First-principles data

Task: estimate the a fit to the RPA's screening (on r2SCAN's bands) result for BaNa2Se2 (space group P-3m1, No. 164).
Answer: inverse screening length μ 1.12 Å⁻¹